CsLiZrF$_{6}$ [P312] was studied in DD-r²SCANH, where its calculated electronic band gap equals 12.68 eV.
LaZnHfAs$_{3}$ [P2$_{1}$/m] (+2.4% axial strain in the [001] direction) was studied in vdW-DF-C09, where its calculated electronic band gap equals 0.00 eV.
Within PBEsol, ordered CdSe$_{0.5}$Te$_{0.5}$ [P3m1] is found to have a calculated electronic band gap of 0.16 eV.
Within GW (G0W0 from r²SCAN), ZnPbHg$_{6}$S$_{8}$ [Pm] (same cell size and shape as ZnPbHg$_{6}$Se$_{8}$) is found to have a calculated electronic band gap of 0.82 eV.
YCr$_{2}$AlO$_{6}$ [R3] (100% unlike-species pairs, R3 ordering) was studied in HSE06, where its calculated electronic band gap equals 4.22 eV.
Within r²SCAN, Ge3Si2C [P3m1] (at 2 GPa) is found to have a calculated electronic band gap of 0.00 eV.
Within PBEsol0, PbTe [P63/mmc] (+2% uniaxial strain along [0001], other dimensions held) is found to have a calculated electronic band gap of 1.08 eV. As measured, unstrained PbTe (cubic, Fm-3m) has a band gap of 0.29 eV (300 K).
Within r²SCAN, La$_{4}$Zr$_{3}$ScBi$_{2}$Sb$_{2}$ [C2] is found to have a calculated electronic band gap of 0.00 eV.
Within SCAN, CaHfPb$_{2}$O$_{6}$ [P4mm] is found to have a calculated electronic band gap of 1.28 eV.
Within OFR2, beta-iron disilicide (at a pressure of 6 GPa) is found to have a calculated electronic band gap of 0.91 eV. Experiment gives FeSi2 (β, Cmce) at ambient pressure a band gap of 0.85 eV (direct).
Within PBEsol+D3, SnAl2O4 [Cmcm] is found to have a calculated electronic band gap of 1.72 eV.
selenium disulfide [R$\bar{3}$m] was studied in HSE06+D3(BJ), where its calculated electronic band gap equals 1.11 eV.
Ga$_{4}$Al$_{2}$P$_{3}$As$_{3}$ [Pm] (+3.6% axial strain in the [100] direction) was studied in PBEsol+D3(BJ), where its calculated electronic band gap equals 0.95 eV.
Ba$_{2}$CaMgCd$_{2}$Sb$_{2}$As$_{2}$ [Cm] was studied in PBEsol, where its calculated electronic band gap equals 0.27 eV.
tetramanganese nitride [Pm$\bar{3}$m] (-0.8% axial strain in the [111] direction) was studied in PBEsol (remark: doubtful), where its calculated electronic band gap equals 0.00 eV.
Within HSE06, AgZn$_{2}$InSe$_{4}$ [Pm] is found to have a calculated electronic band gap of 0.57 eV.
Within HSE06+D3(BJ), LaYH$_{2}$I$_{4}$ [C2/m] is found to have a calculated electronic band gap of 3.61 eV.
In$_{3}$As$_{2}$Sb [Immm] was studied in HSE06, where its calculated electronic band gap equals 0.00 eV.
Within r²SCAN+D3(BJ), carbon dioxide [R$\bar{3}$c] (at a pressure of 0.5 GPa) is found to have a calculated electronic band gap of 7.38 eV.
Cr$_{5}$B$_{3}$ [I4/mcm] ((001) biaxial strain, ε = +1.5%) was studied in r²SCAN, where its calculated electronic band gap equals 0.00 eV. Experiment gives unstrained Cr5B3 (I4/mcm) a band gap of 0 eV (metallic, no gap).
ZrMo$_{2}$ [Fd$\bar{3}$m] (same cell size and shape as ZrCo$_{2}$) was studied in WC, where its calculated electronic band gap equals 0.00 eV. In experiments on unstrained ZrMo2 (Laves, Fd-3m), the band gap is 0 eV (a metal, no gap).
Within SG4, PdCd2 [C2/m] is found to have a calculated electronic band gap of 0.00 eV.
Within HSE06, CuNb$_{13}$O$_{33}$ [C2/m] ((100) biaxial strain, ε = +1.5%) is found to have a calculated electronic band gap of 2.05 eV.
Within PBEsol, Rb$_{2}$AgYF$_{6}$ [Fm$\bar{3}$m] (same cell size and shape as Rb$_{2}$KYF$_{6}$) is found to have a calculated electronic band gap of 2.82 eV.